DFT results

gas-phase dissociative ionization e⁻ + SiMe3(NEt2) → SiMe2(NEt2)⁺ + CH3 + 2 e⁻ | PBE0-D3(BJ)//ωB97X-D3(BJ) (remark: not checked against measurements) | thermochemical threshold energy at 0 K: 9.06 eV
dissociative electron capture by gaseous SnOCl to give SnO⁻ and atomic chlorine | B2GP-PLYP-D3(BJ)//ωB97X-D3(BJ) (remark: not checked against measurements) | thermochemical threshold energy at 0 K: 1.07 eV
the gas-phase dissociative electron attachment e⁻ + CF3OCH3 → CF3 + OCH3⁻, parent molecule: methyl trifluoromethyl ether | B2GP-PLYP-D3(BJ)//ωB97X-D3(BJ) (remark: not checked against measurements) | thermochemical threshold energy at 0 K: 2.86 eV
gas-phase dissociative electron attachment e⁻ + BCl2(OEt) → BCl2⁻ + OEt | ωB97M-V//ωB97X-D3(BJ) (remark: not checked against measurements; a structure keeps a stray imaginary mode) | thermochemical threshold energy at 0 K: 4.42 eV
gaseous ZnEt2(SMe2), name: (dimethyl sulfide)diethylzinc | binary-encounter-Bethe (BEB) theory on Hartree-Fock orbitals with an ωB97M-V threshold (remark: not checked against measurements) | total electron-impact ionization cross section at 10 eV: 0.519 Å² | total electron-impact ionization cross section at 12 eV: 1.35 Å² | total electron-impact ionization cross section at 15 eV: 3.58 Å² | total electron-impact ionization cross section at 20 eV: 8.74 Å² | total electron-impact ionization cross section at 30 eV: 16.3 Å² | total electron-impact ionization cross section at 50 eV: 22.5 Å²
the gas-phase ion-pair formation e⁻ + OCH3 → CH3⁺ + O⁻ + e⁻, parent molecule: methoxy radical | B2GP-PLYP-D3(BJ)//ωB97X-D3(BJ) (remark: not checked against measurements) | thermochemical threshold energy at 0 K: 12.14 eV
reaction of adsorbed BH3 with adsorbed Cl to give adsorbed BH2 and adsorbed HCl on Mo(110) pre-covered with 8.9 Cl atoms per nm², 1.12 nm² of surface per periodic cell | optB88-vdW//rev-vdW-DF2 (remark: not checked against measurements; the layer rearranges into a higher form than its reference, and a lower one may exist) | reaction energy (each species adsorbed separately): 0.30 eV
gas-phase dissociative ionization e⁻ + SiCl2(SMe2) → SiCl2 + Me2S⁺ + 2 e⁻ | r2SCAN-D4//ωB97X-D3(BJ) (remark: not checked against measurements) | thermochemical threshold energy at 0 K: 9.22 eV
CH2CCHCH adsorbed on Rh(111) | rev-vdW-DF2 | net Bader charge on the adsorbate: -0.43 e | work function change on adsorption (one adsorbate per 1.01 nm²): -0.60 eV | highest harmonic wavenumber of the adsorbate: 3020 cm-1
isolated potassium adatom on an unsupported 2H-MoSe2 monolayer | HSE (remark: depends on the cell's size; not checked against measurements) | binding energy of the free neutral atom to the sheet (positive if bound): 1.28 eV
Si(100)-(2×1), with one H on each dimer atom, surface Si atom (bonded to H and Si, and to 2 O of the adsorbate; 1.2 Å above the adsorbate-free surface's top heavy atom) beside reacted RuO4 (split into O2Ru (on Si) and 2 × O (on Si)), coverage 0.85 per nm² | HSE06 ΔSCF on r2SCAN+rVV10 geometries (remark: its lab check passed, but had no case like this; other products may be lower) | core-level Si 2p3/2 binding energy (from the vacuum level of the adsorbate-free surface, calibrated to one measured line): 105.63 eV | core-level Si 2p3/2 binding-energy shift (relative to the substrate's own line): 1.71 eV
gas-phase dissociation SeEtCl → SeEt + Cl | ωB97M-V//ωB97X-D3(BJ) (remark: not checked against measurements) | bond dissociation energy at 0 K: 2.67 eV
cubic SrTiO3 (Pm-3m), P at an interstitial site (P_i), μ_i = μ_i(pure element) for every species | rev-vdW-DF2 with HSE06 band edges (remark: a lower state may be missing; an unsure finite-size correction; not checked against measurements) | formation energy with Fermi level in mid gap: -0.18 eV | most stable charge with Fermi level in mid gap: 5 e
Co (Fm-3m), F trapped at a vacancy, ferromagnetic, F next to 9 Co, including the vacancy's formation, F taken from F2 gas | RPBE (remark: not checked against measurements) | solution energy (without zero-point energy): 0.78 eV | solution energy (with zero-point energy): 0.79 eV
Ga-Zn-O in the amorphous phase (Ga:Zn at. ratio 1:5), Zn atom (bonded to 4 O; 2.72 Å from the defect) at interstitial H (charge -1; as a hydroxyl; nearest metals Zn at 2.4 Å, Zn at 2.4 Å, Zn at 2.6 Å, Zn at 2.6 Å and Zn at 2.7 Å) | r²SCAN (remark: not checked against measurements; a learned potential made the glass; metals trap two of the electrons, and in HSE06 such forms are almost never as stable as charge +1; includes a lasting rearrangement of the glass; without the cell's charged background, about 0.2 eV higher per unit of positive charge; with the core hole its sign may differ) | initial-state Zn 1s binding-energy shift (relative to its element's mean in the defect-free film): 0.40 eV | initial-state Zn 1s binding-energy shift (relative to the same atom without the defect): 0.28 eV
gaseous TaCl3Br2, name: dibromotrichlorotantalum | ωB97M-V without VV10//ωB97X-D3(BJ) (remark: not checked against measurements) | mean static electronic polarizability: 19.5 Å³
non-crystalline In–Ga–Zn oxide with [In]:[Ga]:[Zn] = 1:3:2, O atom (of a hydroxyl; neighbours Ga at 1.86 Å (which has 4 O), In at 2.13 Å (5 O); H at 0.973 Å; 0.97 Å from the defect) at interstitial H (charge +1; as a hydroxyl; nearest metals Ga at 2.3 Å, Zn at 2.7 Å, In at 2.7 Å, Ga at 2.9 Å and In at 2.9 Å) | r²SCAN (remark: not checked against measurements; a learned potential made the glass; without the cell's charged background, about 0.2 eV higher per unit of positive charge; with the core hole its sign may differ) | initial-state O 1s binding-energy shift (relative to its element's mean in the defect-free film): 1.15 eV | initial-state O 1s binding-energy shift (relative to the same atom without the defect): 1.02 eV
WSi2 (I4/mmm), C11b structure, under a constant hydrostatic tension of 2 GPa, in tension along [100], other stresses relaxed, stress and strain counted from the hydrostatic state | r²SCAN | distance between the Si-Si neighbours that the load stretches most (at 0% tensile strain): 2.637 Å | distance between the Si-Si neighbours that the load stretches most (at 1% tensile strain): 2.645 Å | distance between the Si-Si neighbours that the load stretches most (at 2.5% tensile strain): 2.656 Å | distance between the Si-Si neighbours that the load stretches most (at 5% tensile strain): 2.676 Å | distance between the Si-Si neighbours that the load stretches most (at 7.5% tensile strain): 2.698 Å | distance between the Si-Si neighbours that the load stretches most (at 10% tensile strain): 2.720 Å
clean α-Al2O3(0001), surface Al atom (bonded to H and 3 O; 0.5 Å above the adsorbate-free surface's top heavy atom) beside reacted SiH3(NiPr2) (split into C6H16NSi (on Al and O) and H (on Al)), coverage 0.73 × 10¹⁴ cm⁻² | HSE06 ΔSCF on r2SCAN+rVV10 geometries (remark: its lab check passed, but had no case like this; its calibration, in a metal, may not carry over; other products may be lower) | core-level Al 2p3/2 binding energy (from the vacuum level of the adsorbate-free surface, calibrated to one measured line): 77.37 eV
P1 Zr1 (Fm-3m) | r²SCAN | lattice constant a: 5.291 Å [lab value: a = 5.27 Å (NaCl type)]
amorphous InGaZnO4 of low density (5.24 g/cm³), Zn atom (bonded to 3 O; to 4 O without the defect; 2.39 Å from the defect) at an O vacancy holding one H (charge -1; as H on metal; the missing O was bonded to 2 Ga and 1 Zn; nearest metals Ga at 1.8 Å, Ga at 1.9 Å, Zn at 2.4 Å, Zn at 3.1 Å and Zn at 3.3 Å) | HSE06 on r2SCAN geometries (remark: such values missed their lab check; a learned potential made the glass; metals trap two of the electrons, and in HSE06 such forms are almost never as stable as charge +1) | quadrupole coupling C_Q of ⁶⁷Zn: 55.2 MHz
aqueous equilibrium [Ta(O2)(OH)4(H2O)]⁻ + H2O2 ⇌ [Ta(O2)2(OH)2(H2O)]⁻ + 2 H2O, ligand, in any protonation state: peroxide | r2SCAN-D4/SMD//B3LYP-D4 with 12 explicit outer waters (remark: not checked against measurements, and ωB97M-V/SMD's mean absolute error on binding constants is 1.8 log units) | log10 of the equilibrium constant at 25 °C: 6.5
Rh(CH2CHCH2)3 on the mixed aluminum/rhodium-terminated RhAl (110) surface | r2SCAN+rVV10//rev-vdW-DF2 (remark: the same calculation in rev-vdW-DF2 missed its lab check) | adsorption energy (negative if bound): -1.04 eV | formation energy (against Rh(s), CH4(g) and H2(g)): 10.45 eV
polar orthorhombic ZrO2 (space group 29) with cation-site Sr at 3.12% and compensating O vacancies on 1.56% of the O sublattice, coherent with the (001) plane of the polar phase at +1% biaxial strain, in its own most stable orientation, one SQS supercell (Zr31SrO63) | HSE06 on r2SCAN+rVV10 geometries (remark: not checked against measurements) | energy relative to the polar Pca21 film: -5.7 meV per formula unit